DFT results

We ran GGA-PBEsol on Ga2InLuO6 [P-3m1, #164] (-3% biaxial strain in the (0001) plane) and found that its lowest optical-branch frequency at the BZ center (negative for an imaginary mode) is 75.08 cm^-1.

When Ga2N7Sc5 [C2/m, #12] is calculated with SevenNet-l3i5 (machine-learned potential), the lowest optical-branch frequency at the BZ center (negative for an imaginary mode) is -87.47 cm^-1.